First-principles data

In4Sb3As (P-43m), Pb substituting for In, 1 in 16 / DFT (r2SCAN) (remark: doubtful) / substitution energy E_sub 0.90 eV
B20 RuSi, arsenic substitutional on silicon (AsSi), 1 in every 16 substituted / DFT (PBE) / substitution energy E_sub 1.41 eV
AsIn3Sb2 (Cm), tellurium substitutional on arsenic (TeAs), 1 in every 5 substituted / DFT (PBE) (remark: doubtful) / substitution energy E_sub -0.15 eV
C3Ge2Si3Sn2 (P3m1), antimony substitutional on tin (SbSn) (3-fold site), 1 in every 6 substituted / DFT (r2SCAN) / substitution energy E_sub 1.60 eV
GaInO3 (R32), nitrogen substitutional on oxygen (NO) (next to 2 Ga), 1 in every 24 substituted / PBEsol+D3(BJ) (remark: doubtful: it includes the strain energy of another functional's geometry) / substitution energy E_sub 4.39 eV
Al5N6Sc (C2/m), carbon substitutional on nitrogen (CN) (site 2 of 2), 1 in every 18 substituted / rSCAN (remark: doubtful: it includes the strain energy of another functional's geometry) / substitution energy E_sub 4.60 eV
AgAl3 (C2/m), Cd substituting for Ag, 1 in 9 / DFT (PBEsol) / substitution energy E_sub 0.45 eV
cubic La2O3 (Ia-3), lutetium substitutional on lanthanum (LuLa) (site 2 of 2), 1 in every 16 substituted / SevenNet-0 (machine-learned potential) / substitution energy E_sub -0.22 eV
BaI2Li4Se2 (P4/mmm), bismuth substitutional on selenium (BiSe), 1 in every 8 substituted / DFT (PBE) / substitution energy E_sub 3.34 eV
Al3GaO6 (R3), silicon substitutional on aluminum (SiAl) (site 1 of 3), 1 in every 12 substituted / DFT (PBEsol) / substitution energy E_sub 3.92 eV
HgLi4Rh2Si (R3m), germanium substitutional on silicon (GeSi), 1 in every 4 substituted / DFT (LDA) / substitution energy E_sub 0.24 eV
Ge5N8Si (Pm), aluminum substitutional on germanium (AlGe) (site 1 of 5), 1 in every 10 substituted / DFT (LDA) (remark: doubtful: it includes the strain energy of another functional's geometry) / substitution energy E_sub -1.58 eV
KLiNbO6Ta (R3), barium substitutional on potassium (BaK), 1 in every 4 substituted / DFT (PBEsol) (remark: doubtful) / substitution energy E_sub -1.82 eV
InGa3Se2S2 (P3m1), As substituting for Se (site 1 of 2), 1 in 8 / vdW-DF (remark: doubtful: it includes the strain energy of another functional's geometry) / substitution energy E_sub 1.54 eV
PtSSe (P3m1), titanium substitutional on platinum (TiPt) (next to 6 Se), 1 in every 8 substituted / SevenNet-l3i5+D3(BJ) (machine-learned potential) / substitution energy E_sub -2.27 eV
kesterite Cu2GeTe4Zn, aluminum substitutional on zinc (AlZn), 1 in every 5 substituted / DFT (PBEsol) (remark: doubtful) / substitution energy E_sub 0.10 eV
BiS4Ta (P-6m2), germanium substitutional on bismuth (GeBi), 1 in every 4 substituted / optB88-vdW (remark: doubtful: it includes the strain energy of another functional's geometry) / substitution energy E_sub -0.57 eV
AgCuAl3 (P3m1), Li substituting for Ag, 1 in 6 / DFT (PBEsol) (remark: doubtful) / substitution energy E_sub 0.04 eV
Rb2PtCl4 (P4/mmm), Bi substituting for Pt, 1 in 4 / PET-OMat-S (machine-learned potential) / substitution energy E_sub -0.37 eV
BeO2Zn (P3m1), cadmium substitutional on zinc (CdZn), 1 in every 9 substituted / PBEsol+D3 (remark: doubtful: it includes the strain energy of another functional's geometry) / substitution energy E_sub 1.91 eV
GeN4Si2 (Pm), cerium substitutional on silicon (CeSi) (site 1 of 4), 1 in every 12 substituted / DFT (r2SCAN) (remark: doubtful: it includes the strain energy of another functional's geometry) / substitution energy E_sub 1.87 eV
Si6CGe5 (P3m1), V substituting for Si (site 6 of 6), 1 in 18 / SevenNet-l3i5 (machine-learned potential) / substitution energy E_sub 2.16 eV
Ti4C3N (Pm-3m), S substituting for N, 1 in 4 / DFT (PBE) (remark: doubtful: it includes the strain energy of another functional's geometry) / substitution energy E_sub 2.04 eV
β-GaS (P63/mmc), Sn substituting for Ga, under +1% of biaxial strain in the (0001) plane, 1 in 16 / PET-OMat-S (machine-learned potential) (remark: doubtful: it includes the strain energy of another functional's geometry) / substitution energy E_sub 1.32 eV
zinc-blende GaP, arsenic substitutional on phosphorus (AsP), 1 in every 16 substituted / PBE+D3(BJ) (remark: doubtful: it includes the strain energy of another functional's geometry) / substitution energy E_sub 0.20 eV
GeO8Si3 (Pmmm), gallium substitutional on silicon (GaSi) (site 2 of 3), 1 in every 12 substituted / DFT (LDA) (remark: doubtful: it includes the strain energy of another functional's geometry) / substitution energy E_sub 4.49 eV
cubic Laves phase HfNi2, cobalt substitutional on nickel (CoNi), 1 in every 16 substituted / vdW-DF-cx (remark: doubtful: it includes the strain energy of another functional's geometry) / substitution energy E_sub 0.11 eV
wurtzite CdTe (P63mc), aluminum substitutional on cadmium (AlCd), 1 in every 18 substituted / DFT (PBE) (remark: doubtful) / substitution energy E_sub 0.78 eV
OTi3 (P-31c), nitrogen substitutional on oxygen (NO) (site 1 of 2), 1 in every 12 substituted / SevenNet-l3i5 (machine-learned potential) / substitution energy E_sub 2.20 eV
H4Li4Rh (I4/m), palladium substitutional on rhodium (PdRh), 1 in every 4 substituted / DFT (PBEsol) / substitution energy E_sub 0.31 eV
Pt2Si (I4/mmm), germanium substitutional on silicon (GeSi), 1 in every 8 substituted / DFT (PBEsol) / substitution energy E_sub 1.09 eV
AlGa2N3 (P3m1), sulfur substitutional on nitrogen (SN) (next to 3 Al and 1 Ga), 1 in every 12 substituted / vdW-DF-cx (remark: doubtful: it includes the strain energy of another functional's geometry) / substitution energy E_sub 2.89 eV